1. orthorhombic Th2Ir2Pb (space group Cmmm), (010) surface plane: RPBE nitrogen adsorption energy calculated with the RPBE functional -0.37 eV
2. orthorhombic Y2Ru5B4 (space group Fmmm), (010) surface plane: RPBE nitrogen adsorption energy calculated with the RPBE functional -1.48 eV
3. CaCuAl2 (space group Cmcm), (010) surface: RPBE nitrogen adsorption energy calculated with the RPBE functional -0.59 eV
4. MoB-type WB, (112) surface plane: RPBE nitrogen adsorption energy calculated with the RPBE functional -0.52 eV, oxygen adsorption energy calculated with the RPBE functional -0.61 eV, difference in energy of adsorption (N minus O) at the GGA-RPBE level 0.10 eV
5. tetragonal Gd2Cu3Sn6 (space group I4mm), (001) surface plane: RPBE nitrogen adsorption energy calculated with the RPBE functional 0.14 eV
6. tetragonal Th2Ru2Pb (space group P4/mbm), (201) surface plane: RPBE nitrogen adsorption energy calculated with the RPBE functional -0.50 eV
7. tetragonal Th2GaAs (space group P4/mmm), (001) surface plane: RPBE nitrogen adsorption energy calculated with the RPBE functional -1.18 eV
8. Co3Ni2RuP3 (space group Amm2), (131) surface: RPBE (remark: relaxed again to a volume 9% larger than its try's) nitrogen adsorption energy calculated with the RPBE functional -0.36 eV, oxygen adsorption energy calculated with the RPBE functional -0.07 eV, difference in energy of adsorption (N minus O) at the GGA-RPBE level -0.29 eV